BaPd2In3 (P6/mmm); r2SCAN, for the best-conducting or the mean polarisation (remark: above a zero of ε1 at 3.83 eV that is too damped to count); energy of the lowest plasmon for the best-conducting or the mean polarisation: 10.79 eV
parkerite-type Rh3Bi2S2; r2SCAN, for the best-conducting or the mean polarisation (remark: above a zero of ε1 at 0.42 eV that is too damped to count); energy of the lowest plasmon for the best-conducting or the mean polarisation: 20.12 eV
PdZn3 (I4/mmm); r2SCAN, for the best-conducting or the mean polarisation; energy of the lowest plasmon for the best-conducting or the mean polarisation: 13.57 eV
Fe5Co4 (I4/mmm); r2SCAN, for the best-conducting or the mean polarisation (remark: above a zero of ε1 at 2.43 eV that is too damped to count); energy of the lowest plasmon for the best-conducting or the mean polarisation: 6.96 eV
LiNb10O18 (P21/c); r2SCAN, for the best-conducting or the mean polarisation (remark: above a zero of ε1 at 0.61 eV that is too damped to count); energy of the lowest plasmon for the best-conducting or the mean polarisation: 13.87 eV
Sc2InS (P63/mmc); r2SCAN+rVV10, for the best-conducting or the mean polarisation (remark: above a zero of ε1 at 1.02 eV that is too damped to count); energy of the lowest plasmon for the best-conducting or the mean polarisation: 7.31 eV
Pm4HgS2 (P63/mmc); r2SCAN+rVV10, for the best-conducting or the mean polarisation (remark: above a zero of ε1 at 0.39 eV that is too damped to count); energy of the lowest plasmon for the best-conducting or the mean polarisation: 12.78 eV
HfTiN2 (R-3m); r2SCAN, for the best-conducting or the mean polarisation (remark: above a zero of ε1 at 3.00 eV that is too damped to count); energy of the lowest plasmon for the best-conducting or the mean polarisation: 15.43 eV
CoCuAl3 (P3m1), wavelength: 633, thickness: 10; r2SCAN, for the best-conducting or the mean polarisation (remark: above a zero of ε1 at 1.65 eV that is too damped to count); energy of the lowest plasmon for the best-conducting or the mean polarisation: 17.04 eV
K5(CN2)3 (Im-3m); r2SCAN, for the best-conducting or the mean polarisation; energy of the lowest plasmon for the best-conducting or the mean polarisation: 0.77 eV
SrLaCuSi3 (Cmmm); r2SCAN, for the best-conducting or the mean polarisation (remark: above a zero of ε1 at 0.77 eV that is too damped to count); energy of the lowest plasmon for the best-conducting or the mean polarisation: 13.55 eV
Ba4HgO (Cmcm); r2SCAN, for the best-conducting or the mean polarisation; energy of the lowest plasmon for the best-conducting or the mean polarisation: 3.58 eV